Simulation summary

| Formula | System | Method | Remark | Absolute domain-to-domain energy difference of the defect [eV] |
|---|---|---|---|---|
| Al-for-Hf substitution at a (011)-plane 90° domain wall with head-to-tail polarization in the Pca2_1 phase of Hf0.5Zr0.5O2 | a twin that exchanges b and c, by the operation (a,c,b), cations ordered in planes that alternate along a, charge -1, defect at (0, 0, 0) of the non-polar parent's cell, one defect per 75 Å² of wall | r2SCAN+rVV10 | not checked against measurements; the periodic cell distorts the wall's potential step; uncorrected for its images' field, which can attract the wall | 0.000 |